Simulation summary

ordered PbS0.75Te0.25 (Pm, no. 6), bismuth at the lead position (site 1 of 4), 1/16 substitution; r2SCAN+rVV10; substitution energy: 1.11 eV
ordered Ta0.5Nb0.5W3 (Cmmm, no. 65); r2SCAN; a-axis length: 6.392 angstrom; b-axis lattice constant: 9.033 angstrom; c: 4.522 angstrom